Simulation summary

Crystal & Symmetry & Theory & Remark & Formation enthalpy [eV per atom] & measured \\
\hline
PtHf & P4/nmm, #129 & hybrid DFT (HSE06) & - & -1.01 & PtHf (phase not stated): formation enthalpy -226.7 kJ/mol (crystal structure not reported) \\
CuWTi & I4mm, #107 & SevenNet-l3i5 (machine-learned potential) & doubtful: it relaxed to a cell whose proportions differ from the given one's by over 8% & 0.04 & - \\
CuYAs & P6_3/mmc, #194 & PET-OMAD-S (machine-learned potential) & - & -0.93 & - \\
AlInPSb & P222_1, #17 & hybrid DFT (HSE06) & - & -0.32 & - \\
Ge4As7N & R3, #146 & DFT (r2SCAN) & - & 0.26 & - \\
V3S2 & I4/mmm, #139 & rVV10 & - & -0.76 & - \\
SnPd2CuAu2 & R3m, #160 & hybrid DFT (HSE06) & - & -0.19 & - \\
CaSr5Ge2O2 & I4/mmm, #139 & r²SCAN+rVV10 & - & -1.64 & - \\
VTi3Zr2C6 & P4/mmm, #123 & PET-MAD-S 1.6 (machine-learned potential) & - & -0.88 & - \\
PdW4 & Fmmm, #69 & PET-OMat-S (machine-learned potential) & - & 0.06 & - \\
BiCdNa & F-43m, #216 & DFT (r2SCAN) & - & -0.32 & - \\
MnZn2I6 & P-31m, #162 & r²SCAN+rVV10 & - & -0.93 & - \\
Fe6AlGaSi4 & I4/mmm & WC & doubtful: it includes the strain energy of another functional's geometry & -0.49 & - \\
SnCo8 & I4/mmm, #139 & SOGGA & - & 0.01 & - \\
GaInZnTe4 & I-4, #82 & DFT (PBEsol) & - & -0.32 & - \\
Zn2Zr3Hf & P4mm, #99 & PET-OMat-S (machine-learned potential) & - & -0.19 & - \\
Cu2CaSi & R-3m, #166 & PET-MAD-S 1.6 (machine-learned potential) & - & -0.35 & - \\
MgLa2TiO6 & P21/c & SOGGA & doubtful: it includes the strain energy of another functional's geometry & -3.33 & - \\
Au8SF6 & R-3, #148 & PBEsol+D3(BJ) & doubtful: it includes the strain energy of another functional's geometry & -0.28 & - \\
Ag3TeF & R3 & DFT (r2SCAN) & - & -0.52 & - \\
FeRe3B4 & Pm, #6 & PET-OMat-S (machine-learned potential) & - & -0.18 & - \\
Pb4SeTe3 & Pmmm, #47 & hybrid DFT (HSE06) & - & -0.49 & - \\
ZnHf2Mg & P4mm, #99 & vdW-DF2 & - & -0.09 & - \\
Co5Mo & P-62m, #189 & mBEEF & doubtful & 0.12 & - \\
Na2HOBr & P2_1/m, #11 & SevenNet-l3i5 (machine-learned potential) & - & -1.46 & - \\
SrCaIn2Sn8 & C2/m & DFT (LDA) & - & -0.32 & - \\
SnLiAs & R-3m, #166 & rev-vdW-DF2 & - & -0.38 & - \\
GaNiPdBa & R3m, #160 & DFT (r2SCAN) & - & -0.49 & - \\
MoTiNb2 & C2/m, #12 & hybrid DFT (HSE06) & - & 0.00 & - \\
Sc6AlN7 & Immm & DFT (r2SCAN) & - & -2.03 & - \\
NiRu3 & P-6m2, #187 & RPA@r²SCAN & - & 0.06 & - \\
Cu2NiCa & R3m, #160 & AM05 & - & -0.03 & - \\